We ran r²SCAN+rVV10 on the reaction O-H* + Ru(EtCp)(dmpd) → O-Ru(EtCp)* + Hdmpd (Ru(EtCp)(dmpd) = (2,4-dimethylpentadienyl)(ethylcyclopentadienyl)ruthenium) at a full inhibitor layer of bis(dimethylamino)dimethylsilane (bound by SiMe2(NMe2)2 + H* → SiC4H12N* + C2H7N; 0.7 per nm²) on methylated amorphous SiO2 with 2.8 Si-CH3/nm² and 1.4 OH/nm² (model of SiOCH) (1.45 nm² supercell) (remark: one patch of a glass that a learned potential made; the slab may have a lower form) and found that its reacting H-C distance at the transition state is 1.44 Å, its reacting Ru-O distance at the transition state is 2.17 Å, its reacting O-H distance at the transition state is 1.18 Å, its reacting Ru-C distance at the transition state (shortest of 5) is 2.13 Å and its reacting Ru-C distance at the transition state (longest of 5) is 3.52 Å. We ran r²SCAN+rVV10 on the reaction O-H* + Hf(MeCp)2Me(OMe) → O-Hf(MeCp)2(OMe)* + CH4 (Hf(MeCp)2Me(OMe) = methoxo(methyl)bis(methylcyclopentadienyl)hafnium) at a full inhibitor layer of butanethiol (bound by BuSH + OH* → C4H9S* + H2O; 3.3 per nm²), less one molecule per cell, on OH-terminated amorphous HfO2 (6.7 OH nm⁻²) (1.19 nm² supercell) (remark: one patch of a glass that a learned potential made) and found that its reacting H-C distance at the transition state is 1.48 Å, its reacting Hf-O distance at the transition state is 2.14 Å, its reacting O-H distance at the transition state is 1.13 Å and its reacting Hf-C distance at the transition state is 2.60 Å. When the reaction N-H* + HfCp2Me2 → N-Hf(C5H5)2Me* + CH4 (HfCp2Me2 = bis(cyclopentadienyl)dimethylhafnium) at a full inhibitor layer of acetylacetone (enol) (bound by Hacac + NH2* → C5H7O2* + NH3; 3.4 per nm²), less one molecule per cell, on a-Si3N4 with 4.3 NH2/nm² and 4.3 NH/nm² (1.16 nm² supercell) is calculated with r²SCAN+rVV10 (remark: one patch of a glass that a learned potential made; the slab has a lower form), the reacting H-C distance at the transition state is 1.36 Å, the reacting Hf-N distance at the transition state is 2.48 Å, the reacting N-H distance at the transition state is 1.29 Å and the reacting Hf-C distance at the transition state is 2.58 Å.